With r²SCAN+D3(BJ)-ATM, we obtain for TaVWSi6 in Fmm2, no. 42 a density of states N(E) averaged over approximately EF ± 0.2 eV of 0.284 states/eV per atom.

Calculations on the (001) surface of TiIn in Pmma (10.2 Å film) with r2SCAN yield a density of states N(E) averaged over approximately EF ± 0.2 eV of 1.387 states/eV per atom.

Calculations on the Zr2C(10-11) surface in R-3m, no. 166 (11.3 Å slab) with PBEsol yield a density of states N(E) averaged over approximately EF ± 0.2 eV of 0.675 states/eV per atom.

Calculations on the ordered Ta0.125Nb0.875(100) surface in I4/mmm, no. 139 (9.2 Å slab) with PBEsol yield a density of states N(E) averaged over approximately EF ± 0.2 eV of 1.290 states/eV per atom.

Calculations on a (100) film of AuGeTe4 (about 10 Å thick (on the ordered crystal's own axes), with Se for the outermost Te) with LDA (remark: doubtful) yield a density of states N(E) averaged over approximately EF ± 0.2 eV of 0.450 states/eV per atom.

Calculations on NbW5Mo4 in P4/mmm, no. 123 with r²SCAN+SOC (remark: doubtful) yield a density of states N(E) averaged over approximately EF ± 0.2 eV of 0.528 states/eV per atom.

Calculations on the MgIn6Sn2(10-11) surface in P-3m1, no. 164 (8.2 Å slab) with LDA (VWN) (remark: doubtful) yield a density of states N(E) averaged over approximately EF ± 0.2 eV of 0.430 states/eV per atom.

Calculations on the V7Si(100) surface in I4/mmm, no. 139 (4.2 Å slab) with PBEsol yield a density of states N(E) averaged over approximately EF ± 0.2 eV of 1.167 states/eV per atom.

With r²SCAN+SOC, we obtain for the (001) surface of LaPt2Ge in Pnma (8.8 Å film) a density of states N(E) averaged over approximately EF ± 0.2 eV of 0.339 states/eV per atom.

Calculations on the Pt5In(100) surface in C2/m, no. 12 (9.2 Å slab) with vdW-DF-cx yield a density of states N(E) averaged over approximately EF ± 0.2 eV of 1.157 states/eV per atom.

With HISS, we obtain for the (001) surface of Pd8AuIn2 in Immm (12.0 Å film) a density of states N(E) averaged over approximately EF ± 0.2 eV of 0.295 states/eV per atom.

Experiment gives Mn3Si (Fm-3m) an ordered moment of 0.19 μB (D0_3, for Mn, 4.2 K, B/D sites). With PBEsol, we obtain for Mn3Si in Fm-3m, no. 225 (remark: doubtful) a density of states N(E) averaged over approximately EF ± 0.2 eV of 0.969 states/eV per atom, a ⟨vF⟩ of 1.837 10⁵ m/s, a spin polarisation near the Fermi level of 75.31 % and a largest on-site spin moment of 2.200 Bohr magnetons.